Compound & Space group & System & Theory & Remark & Result & observed \\
\hline
InGaAlN3 & P63mc & - & PET-OMat-S (machine-learned potential) & - & shear modulus (Hill average) 86.21 GPa; Young's modulus (Hill average) 217.7 GPa; elastic constant C11 270.0 GPa; elastic constant C12 95.30 GPa; elastic constant C13 81.11 GPa; elastic constant C33 323.0 GPa & - \\
In$_2$Ga$_2$SSe$_3$ & Pm & -3% biaxial strain parallel to (001) & rVV10 & without LO-TO splitting & highest zone-center phonon frequency 295 cm-1 & - \\
rhombohedral LaGaO3 & R-3c & +2.4% uniaxial strain along [1-100] & B1WC & - & calculated smallest direct gap 5.149 eV & unstrained LaGaO3 (orthorhombic perovskite, Pnma): band gap = 4.4 eV \\
Y$_4$NO$_3$ & Pm$\bar{3}$m & - & DFT (PBEsol) & - & phonon-limited resistivity at 300 K 16 μΩ cm & - \\